tetragonal Hg2SnSiAs4 (I-4), valence-band holes | r2SCAN with spin–orbit coupling (remark: The undoped crystal's own electrons and holes change the coefficient by 10 μV/K or more up to 10¹⁹ per cm³ at 300 K, up to 10²⁰ at 600 K and up to 10²⁰ at 900 K, and the second set's often at heavier doping and lower temperature too. Those values, of which some even have their sign reversed, hang on the gap, and on giving electrons and holes the same relaxation time. r2SCAN usually makes a gap too narrow) | Seebeck coefficient at 900 K (doping 1e+18 per cm³) -32 μV/K | Seebeck coefficient at 900 K (doping 1e+19 per cm³) 21 μV/K | Seebeck coefficient at 900 K (doping 1e+20 per cm³) 214 μV/K | Seebeck coefficient at 900 K (doping 1e+21 per cm³) 114 μV/K
orthorhombic Ti3Sn2O10 (Cmm2), electrons in the conduction band | r2SCAN with spin–orbit coupling | Seebeck coefficient at 900 K (doping 1e+18 per cm³) -682 μV/K | Seebeck coefficient at 900 K (doping 1e+19 per cm³) -484 μV/K | Seebeck coefficient at 900 K (doping 1e+20 per cm³) -291 μV/K | Seebeck coefficient at 900 K (doping 1e+21 per cm³) -128 μV/K
monoclinic Cu2MgSiSe2S2 (C2), valence-band holes | r2SCAN with spin–orbit coupling | Seebeck coefficient at 900 K (doping 1e+18 per cm³) 800 μV/K | Seebeck coefficient at 900 K (doping 1e+19 per cm³) 602 μV/K | Seebeck coefficient at 900 K (doping 1e+20 per cm³) 405 μV/K | Seebeck coefficient at 900 K (doping 1e+21 per cm³) 219 μV/K
monoclinic Ag2HgSiSe3S (Cm), electrons in the conduction band | HSE06 with spin–orbit coupling | Seebeck coefficient at 900 K (doping 1e+18 per cm³) -440 μV/K | Seebeck coefficient at 900 K (doping 1e+19 per cm³) -250 μV/K | Seebeck coefficient at 900 K (doping 1e+20 per cm³) -115 μV/K
rhombohedral Li7NbO6 (R3), valence-band holes | HSE06 with spin–orbit coupling | Seebeck coefficient at 900 K (doping 1e+18 per cm³) 836 μV/K | Seebeck coefficient at 900 K (doping 1e+19 per cm³) 638 μV/K | Seebeck coefficient at 900 K (doping 1e+20 per cm³) 441 μV/K | Seebeck coefficient at 900 K (doping 1e+21 per cm³) 253 μV/K
BaSi(PO4)2 (C2/m), electrons | HSE06 with spin–orbit coupling | Seebeck coefficient at 900 K (doping 1e+18 per cm³) -554 μV/K | Seebeck coefficient at 900 K (doping 1e+19 per cm³) -357 μV/K | Seebeck coefficient at 900 K (doping 1e+20 per cm³) -172 μV/K | Seebeck coefficient at 900 K (doping 1e+21 per cm³) -54 μV/K
rhombohedral ZnZr(SO4)3 (R3c), electrons in the conduction band | HSE06 with spin–orbit coupling | Seebeck coefficient at 900 K (doping 1e+18 per cm³) -780 μV/K | Seebeck coefficient at 900 K (doping 1e+19 per cm³) -581 μV/K | Seebeck coefficient at 900 K (doping 1e+20 per cm³) -382 μV/K | Seebeck coefficient at 900 K (doping 1e+21 per cm³) -181 μV/K
rhombohedral Sr7CaPd2O12 (R32), valence-band holes | r2SCAN with spin–orbit coupling | Seebeck coefficient at 900 K (doping 1e+18 per cm³) 792 μV/K | Seebeck coefficient at 900 K (doping 1e+19 per cm³) 594 μV/K | Seebeck coefficient at 900 K (doping 1e+20 per cm³) 397 μV/K | Seebeck coefficient at 900 K (doping 1e+21 per cm³) 210 μV/K
rhombohedral BaSr(SeO3)2 (R-3), valence-band holes | r2SCAN with spin–orbit coupling | Seebeck coefficient at 900 K (doping 1e+18 per cm³) 759 μV/K | Seebeck coefficient at 900 K (doping 1e+19 per cm³) 561 μV/K | Seebeck coefficient at 900 K (doping 1e+20 per cm³) 363 μV/K | Seebeck coefficient at 900 K (doping 1e+21 per cm³) 169 μV/K
orthorhombic AgTaO(SeO3)2 (Cmcm), valence-band holes | r2SCAN with spin–orbit coupling (remark: The holes are so heavy that they may hop rather than move in bands, which the calculation assumes) | Seebeck coefficient at 900 K (doping 1e+18 per cm³) 798 μV/K | Seebeck coefficient at 900 K (doping 1e+19 per cm³) 600 μV/K | Seebeck coefficient at 900 K (doping 1e+20 per cm³) 401 μV/K | Seebeck coefficient at 900 K (doping 1e+21 per cm³) 198 μV/K
tetragonal Sr3Zr2O7 (I4/mmm), valence-band holes | r2SCAN with spin–orbit coupling | Seebeck coefficient at 900 K (doping 1e+18 per cm³) 817 μV/K | Seebeck coefficient at 900 K (doping 1e+19 per cm³) 619 μV/K | Seebeck coefficient at 900 K (doping 1e+20 per cm³) 422 μV/K | Seebeck coefficient at 900 K (doping 1e+21 per cm³) 234 μV/K
orthorhombic BaMgS2 (Pmmn), valence-band holes | r2SCAN with spin–orbit coupling | Seebeck coefficient at 900 K (doping 1e+18 per cm³) 788 μV/K | Seebeck coefficient at 900 K (doping 1e+19 per cm³) 590 μV/K | Seebeck coefficient at 900 K (doping 1e+20 per cm³) 396 μV/K | Seebeck coefficient at 900 K (doping 1e+21 per cm³) 219 μV/K
monoclinic SmTiO3Cl (C2/m), electrons in the conduction band | HSE06 (remark: The electrons are so heavy that they may hop rather than move in bands, which the calculation assumes) | Seebeck coefficient at 900 K (doping 1e+18 per cm³) -806 μV/K | Seebeck coefficient at 900 K (doping 1e+19 per cm³) -608 μV/K | Seebeck coefficient at 900 K (doping 1e+20 per cm³) -410 μV/K | Seebeck coefficient at 900 K (doping 1e+21 per cm³) -208 μV/K
monoclinic Ba2Sb2O2Se3 (C2/m), valence-band holes | HSE06 with spin–orbit coupling | Seebeck coefficient at 900 K (doping 1e+18 per cm³) 651 μV/K | Seebeck coefficient at 900 K (doping 1e+19 per cm³) 454 μV/K | Seebeck coefficient at 900 K (doping 1e+20 per cm³) 262 μV/K | Seebeck coefficient at 900 K (doping 1e+21 per cm³) 97 μV/K
tetragonal In2SnTe4 (I-4), valence-band holes | HSE06 with spin–orbit coupling | Seebeck coefficient at 900 K (doping 1e+18 per cm³) 100 μV/K | Seebeck coefficient at 900 K (doping 1e+19 per cm³) 467 μV/K | Seebeck coefficient at 900 K (doping 1e+20 per cm³) 313 μV/K | Seebeck coefficient at 900 K (doping 1e+21 per cm³) 126 μV/K
tetragonal BaAl2Si2 (I4/mmm), electrons in the conduction band | r2SCAN with spin–orbit coupling (remark: The undoped crystal's own electrons and holes change the coefficient by 10 μV/K or more up to 10²¹ per cm³ at 300 K, up to 10²¹ at 600 K and up to 10²¹ at 900 K, and the second set's often at heavier doping and lower temperature too. Those values, of which some even have their sign reversed, hang on the overlap, and on giving electrons and holes the same relaxation time. r2SCAN can close a real gap. HSE06 gives these bands no gap) | Seebeck coefficient at 900 K (doping 1e+18 per cm³) 3 μV/K | Seebeck coefficient at 900 K (doping 1e+19 per cm³) 3 μV/K | Seebeck coefficient at 900 K (doping 1e+20 per cm³) 3 μV/K | Seebeck coefficient at 900 K (doping 1e+21 per cm³) -2 μV/K
ZnV2O6 (Pbcn), holes | r2SCAN with spin–orbit coupling | Seebeck coefficient at 900 K (doping 1e+18 per cm³) 865 μV/K | Seebeck coefficient at 900 K (doping 1e+19 per cm³) 667 μV/K | Seebeck coefficient at 900 K (doping 1e+20 per cm³) 468 μV/K | Seebeck coefficient at 900 K (doping 1e+21 per cm³) 269 μV/K
wurtz-stannite Cu2MgSiSe4, electrons in the conduction band | HSE06 with spin–orbit coupling | Seebeck coefficient at 900 K (doping 1e+18 per cm³) -448 μV/K | Seebeck coefficient at 900 K (doping 1e+19 per cm³) -260 μV/K | Seebeck coefficient at 900 K (doping 1e+20 per cm³) -142 μV/K
BaBi2O6 (P-31m), electrons | HSE06 with spin–orbit coupling | Seebeck coefficient at 900 K (doping 1e+18 per cm³) -543 μV/K | Seebeck coefficient at 900 K (doping 1e+19 per cm³) -346 μV/K | Seebeck coefficient at 900 K (doping 1e+20 per cm³) -165 μV/K
tetragonal Ba4BiPO (I4mm), valence-band holes | r2SCAN with spin–orbit coupling (remark: The undoped crystal's own electrons and holes change the coefficient by 10 μV/K or more up to 10¹⁸ per cm³ at 600 K and up to 10¹⁹ at 900 K, and the second set's often at heavier doping and lower temperature too. Those values hang on the gap, and on giving electrons and holes the same relaxation time. r2SCAN usually makes a gap too narrow. HSE06 gives these bands a gap of 0.69 eV) | Seebeck coefficient at 900 K (doping 1e+18 per cm³) 73 μV/K | Seebeck coefficient at 900 K (doping 1e+19 per cm³) 315 μV/K | Seebeck coefficient at 900 K (doping 1e+20 per cm³) 168 μV/K | Seebeck coefficient at 900 K (doping 1e+21 per cm³) 68 μV/K
tetragonal BaTiN2 (P4/nmm), valence-band holes | r2SCAN with spin–orbit coupling (remark: The undoped crystal's own electrons and holes change the coefficient by 10 μV/K or more up to 10¹⁸ per cm³ at 900 K, and the second set's often at heavier doping and lower temperature too. Those values hang on the gap, and on giving electrons and holes the same relaxation time. r2SCAN usually makes a gap too narrow. HSE06 gives these bands a gap of 1.74 eV) | Seebeck coefficient at 900 K (doping 1e+18 per cm³) 334 μV/K | Seebeck coefficient at 900 K (doping 1e+19 per cm³) 569 μV/K | Seebeck coefficient at 900 K (doping 1e+20 per cm³) 379 μV/K | Seebeck coefficient at 900 K (doping 1e+21 per cm³) 185 μV/K
monoclinic Bi2(SeO3)3 (P21/c), valence-band holes | r2SCAN with spin–orbit coupling (remark: The holes are so heavy that they may hop rather than move in bands, which the calculation assumes) | Seebeck coefficient at 900 K (doping 1e+18 per cm³) 812 μV/K | Seebeck coefficient at 900 K (doping 1e+19 per cm³) 614 μV/K | Seebeck coefficient at 900 K (doping 1e+20 per cm³) 415 μV/K | Seebeck coefficient at 900 K (doping 1e+21 per cm³) 220 μV/K
rhombohedral Ba3Mo2O9 (R-3c), electrons in the conduction band | r2SCAN with spin–orbit coupling (remark: The electrons are so heavy that they may hop rather than move in bands, which the calculation assumes) | Seebeck coefficient at 900 K (doping 1e+18 per cm³) -809 μV/K | Seebeck coefficient at 900 K (doping 1e+19 per cm³) -611 μV/K | Seebeck coefficient at 900 K (doping 1e+20 per cm³) -412 μV/K | Seebeck coefficient at 900 K (doping 1e+21 per cm³) -214 μV/K
orthorhombic Ti3O3N2 (Cmcm), valence-band holes | HSE06 with spin–orbit coupling | Seebeck coefficient at 900 K (doping 1e+18 per cm³) 639 μV/K | Seebeck coefficient at 900 K (doping 1e+19 per cm³) 442 μV/K | Seebeck coefficient at 900 K (doping 1e+20 per cm³) 252 μV/K | Seebeck coefficient at 900 K (doping 1e+21 per cm³) 116 μV/K